Calculated properties

1. bare Ir(111), Hf atom (bonded to 4 I, and to 4 Ir of the surface) of intact adsorbed HfI4, coverage 0.98 per nm²: r²SCAN+rVV10 (remark: partly dissociated, with a bond stretched by over 18%; at best metastable, as a reacted form is lower) shortest bond length Hf-I 2.82 Å, longest bond length Hf-I 3.33 Å, shortest bond length Hf-Ir (to the surface) 2.45 Å, longest bond length Hf-Ir (to the surface) 3.19 Å, height above the adsorbate-free surface's top heavy atom 2.2 Å
2. gas-phase reaction [AlCl2(OEt)]2 → 2 AlCl2(OEt): a collision-limit estimate on PBE0-D3(BJ) (remark: not checked against measurements) log10 of an upper bound on the high-pressure rate constant in s⁻¹ (200 °C) -11.4, log10 of an upper bound on the high-pressure rate constant in s⁻¹ (300 °C) -5.7, log10 of an upper bound on the high-pressure rate constant in s⁻¹ (400 °C) -1.7
3. H_i in a-In-Zn-O (In:Zn = 5:1), 174-atom supercell, sample 6: HSE06 (relaxed in HSE06) + transition-state theory with r²SCAN prefactors (remark: a learned potential made the glass; the activation energy is too high, to judge by measurements) log10 of the defect's diffusivity in cm²/s (charge +1, at 100 °C) -18.6, log10 of the defect's diffusivity in cm²/s (charge +1, at 200 °C) -14.9, log10 of the defect's diffusivity in cm²/s (charge +1, at 300 °C) -12.4, log10 of the defect's diffusivity in cm²/s (charge +1, at 400 °C) -10.7
4. bare GaAs(110), Hf atom (in C6H18HfN3; bonded to 3 N, and to 2 As of the surface) of the adsorbed product of the step Hf(NMe2)4 → Hf(NMe2)3* + NMe2*, coverage 0.74 per nm²: HSE06 ΔSCF on r²SCAN+rVV10 geometries (remark: not checked against measurements; the product may have lower forms; less sure, as electrons probably drifted into a level that the hole pulls down; less sure for a transition metal in a compound) core-level Hf 4f7/2 binding-energy shift (relative to Hf bonded to 4 N in gaseous Hf(NMe2)4) 0.67 eV
5. bare Co(0001) surface, reaction CoCp2 → Co(C5H5)* + C5H5* (CoCp2 = bis(cyclopentadienyl)cobalt) at a full inhibitor layer of aniline (bound by aniline → C6H6N* + ½ H2; 2.0 per nm²), 1.47 nm² supercell, gas pressure 10 Pa: transition-state theory on rev-vdW-DF2//r²SCAN+rVV10 (remark: not checked against measurements; a surface atom is drawn up, over an unknown barrier; an upper limit; from a constrained structure, not a true saddle; its electronic state is in doubt; the final products' energy is unknown; the true top may be higher; with estimated vibrations) log10 of the net rate per site in s⁻¹, ignoring competing reactions (150 °C) -28.3, log10 of the net rate per site in s⁻¹, ignoring competing reactions (250 °C) -23.1, log10 of the net rate per site in s⁻¹, ignoring competing reactions (350 °C) -19.6
6. polar orthorhombic (Pca21) Hf0.5Zr0.5O2 with Lu on 12.5% of the cation sites and Ta on 12.5% of the cation sites, σ = 0, Hf12Zr12Lu4Ta4O64 SQS (one configuration), monodomain, direction 1 = longest axis, direction 3 = +P defined from the fluorite structure: DFT-HSE06 (remark: not checked against measurements) elastic constant C44 91 GPa, elastic constant C55 80 GPa, elastic constant C66 123 GPa
7. near-interface O vacancy in SiO2/GaN(1-100), distance to interface 2 = 0.7 Å, in a-SiO2, nearest neighbors 1 × Ga, 1 × Si: DFT-r2SCAN (remark: one site in one model; shallow levels aren't counted) stable charge with the Fermi level at the VBM of GaN 2 e, stable charge with the Fermi level at the CBM of GaN 0.00 e
8. P substituting for Ni at the Σ3 (111)[1-10] symmetric tilt grain boundary in CsCl-type NiAl, 1.76 solute atoms per nm²: DFT-r2SCAN (remark: not checked against measurements) segregation energy from the same sort of site in bulk NiAl (negative if bound) (most stable site) -1.48 eV
9. SiO2 on Si0.75Ge0.25(001) strained to Si, O atom (bonded to 2 Si at 1.59 to 1.65 Å with an angle of 164°; 1.6 Å from the defect's centre; 0.4 Å into the amorphous SiO2 from the interface) at a Si dangling bond (backed by two Si and one O) (charge +1; 1.0 Å into the Si0.75Ge0.25 from the interface) in a stack: HSE06 ΔSCF (remark: atoms' shifts narrowly missed their lab check; one small model of the interface; the alloy is an ordered stand-in) core-level O 1s binding-energy shift (relative to the same atom without the defect) 0.89 eV
10. the gas-phase reaction SnH3Me → SnH2 + CH4: r²SCAN-D4//PBE0-D3(BJ) (remark: not checked against measurements) activation enthalpy at 298 K (one step) 210.1 kJ/mol
11. InGaZnO4 (amorphous), O atom (bonded to 1 In, 2 Ga and 1 Zn; 2.69 Å from the defect) at an O vacancy holding two H (charge 0; as two H on metals; the missing O was bonded to 2 In and 1 Ga; nearest metals In at 2.0 Å, Ga at 2.0 Å, In at 2.9 Å, Ga at 3.6 Å and Ga at 3.9 Å): LAK on r²SCAN geometries (remark: such values missed their lab check; a learned potential made the glass; includes a lasting rearrangement of the glass) quadrupole coupling C_Q of ¹⁷O -4.18 MHz
12. gas-phase reaction GeH3(OSiMe3) → GeH3 + OSiMe3: a collision-limit estimate on ωB97M(2)//PBE0-D3(BJ) (remark: not checked against measurements) log10 of an upper bound on the high-pressure rate constant in s⁻¹ (200 °C) -30.2, log10 of an upper bound on the high-pressure rate constant in s⁻¹ (300 °C) -21.8, log10 of an upper bound on the high-pressure rate constant in s⁻¹ (400 °C) -15.8
13. Hf(NMe2)4 adsorbed on aminated monoclinic HfO2(001), with 3.8 bridging NH2 and 3.8 bridging OH per nm², molecular adsorbate, areal density 0.95 nm⁻²: r²SCAN+rVV10 (remark: not checked against measurements; the surface is metastable, as it has a lower form; at best metastable, as a reacted form is lower in r2SCAN+rVV10) adsorption energy (negative if bound) -1.55 eV
14. Ti(cyclo[CCHCHCHCHCH])(C6H6) adsorbed on Si-terminated C49-TiSi2(021) (axes a < c < b): r²SCAN+rVV10//rev-vdW-DF2 (remark: the same calculation in rev-vdW-DF2 missed its lab check) formation energy (against Ti(s), CH4(g) and H2(g)) 12.29 eV
15. bare Ru(0001), inhibitor layer of CF3C2H4SH (bound by CF3C2H4SH → C3H4SF3* + ½ H2), 1.57 nm² cell: RPBE//r²SCAN+rVV10 (remark: r2SCAN+rVV10 missed its lab check on layers' densities and losses) reaction energy per added molecule (from 0 to 0.6 per nm²) -1.55 eV, reaction energy per added molecule (from 0.6 to 1.3 per nm²) -1.44 eV, reaction energy per added molecule (from 1.3 to 1.9 per nm²) -1.17 eV, reaction energy per added molecule (from 1.9 to 2.5 per nm²) -1.17 eV, reaction energy per added molecule (from 2.5 to 3.2 per nm²) -0.96 eV, reaction energy per added molecule (from 3.2 to 3.8 per nm²) -0.94 eV
16. gas-phase reaction Ru(EtCp)Me(CO)2 + NH3 → RuMe(NH2)(CO)2 + EtCpH: r²SCAN-D4//PBE0-D3(BJ) (remark: not checked against measurements; the saddle lies below the separated products; the barrier from the reactants' complex may be much higher) activation enthalpy at 298 K (one step, from separated reactants) 131.5 kJ/mol
17. a-In-Ga-Zn-O (In:Ga:Zn = 2:1:2) containing an H_i defect, Zn-bound H in charge state 0, bond length 1.66 Å, min. H···O separation 2.66 Å: DFT-r2SCAN (remark: a learned potential made the glass) Bader charge of H -0.08 e
18. bare TiN(100) surface, C atom (bonded to O and Ru, and to Ti of the surface; one of 2 alike) of intact adsorbed tricarbonyl(2,3-dimethylbutadiene)ruthenium, surface coverage 0.86 nm⁻²: RPBE ΔSCF on r²SCAN+rVV10 geometries (remark: its lab check passed, but had no case like this) core-level C 1s binding energy (from the Fermi level, calibrated to one measured line) 285.39 eV
19. bare (101)-oriented anatase TiO2 substrate, ordered monolayer of the alcohol C4H10O (R-OH → RO* + H*, R = butyl, H* on a surface anion), molecules packed at 3.45 per nm², 2 to a cell: BEEF-vdW on rev-vdW-DF2 geometries (remark: not checked against measurements; protons moved, so the layer isn't quite the equation's product) reaction energy per molecule (from the uncoated surface and the gas, negative if favourable) -0.96 eV
20. Sr + Lu system (two neutral atoms in free space), lowest-energy state found, with respect to the isolated atoms: scalar-relativistic Hartree-Fock (remark: not checked against measurements) interaction energy (0.35 Å apart) 9164.3 eV, interaction energy (0.4 Å apart) 6265.9 eV, interaction energy (0.45 Å apart) 4419.8 eV, interaction energy (0.5 Å apart) 3170.1 eV, interaction energy (0.6 Å apart) 1654.8 eV, interaction energy (0.7 Å apart) 931.3 eV
21. (110) surface of niobium carrying 3.3 Cl per nm² on the terrace, etch step *NbO + *Cl → NbOCl(g) (the Nb is an adatom, and takes Cl from the terrace), surface area of 1.23 nm² per cell: rev-vdW-DF2//r²SCAN+rVV10 (remark: not checked against measurements; the open-shell product is less sure) desorption energy of the gaseous product 5.24 eV, desorption energy of the gaseous product (from its lowest adsorbed form found) 5.64 eV
22. tetragonal germanium dioxide, V_Ge center, charge -2, spin 1, about Ci symmetry, nucleus: O with 2 Ge at 1.77 to 1.78 Å, 2.77 Å from the atom with the most spin, mean of 2 alike: r²SCAN on HSE06 geometries (remark: the sign means little, as η is near 1) quadrupole coupling eQVzz/h of ¹⁷O -6.51 MHz
23. amorphous SiO2 with 4.1 OH/nm², diethylzinc adsorbed on a full inhibitor layer of (dimethylamino)trimethylsilane (bound by SiMe3(NMe2) + H* → SiC3H9* + C2H7N; 2.8 per nm²), A = 1.45 nm² per cell: transition-state theory on r²SCAN+rVV10 (remark: not checked against measurements; one patch of a glass that a learned potential made; the slab has a lower form; with estimated vibrations) Arrhenius activation energy of molecular desorption (250 °C) 0.46 eV, log10 of the prefactor of molecular desorption in s⁻¹ (250 °C) 17.0, log10 of the rate constant of molecular desorption in s⁻¹ (150 °C) 11.4, log10 of the rate constant of molecular desorption in s⁻¹ (250 °C) 12.5
24. isolated Pt adatom on I4/mmm-phase Pt2Si(110) with Si surface termination, most stable termination, unreconstructed: DFT-r2SCAN (remark: this method missed its lab check on pure metals' adatoms) migration barrier (along [-110]) 0.03 eV, activation energy of diffusion, formation plus migration (along [-110], stoichiometric crystal at 300 °C) 0.76 eV, migration barrier (across [-110]) 0.34 eV, activation energy of diffusion, formation plus migration (across [-110], stoichiometric crystal at 300 °C) 1.07 eV, migration barrier counted from the lowest metastable state on its path (across [-110]) 0.11 eV